First-principles data

[rev-vdW-DF2] CH3CHCH2 on Al-terminated θ-CuAl2(001): minimum bond length from adsorbed-species carbon to surface aluminum = 2.00 angstrom, maximum C–H bond distance in the adsorbate = 1.11 angstrom, longest carbon-carbon bond length in the adsorbate = 1.54 angstrom